HSE06 gives monoclinic intermetallic Au2AgPd7Sn2 (space group Cm) (remark: doubtful) an energy of mixing ΔE_mix (reference states: AuAg4Sn and AuPd4Sn, both in space group Amm2) of -21.25 meV atom⁻¹.